DFT results

[DFT-LDA] rhombohedral BiGaF6 (#148), (11-20) plane strained biaxially by -1%: calculated band gap = 4.58 eV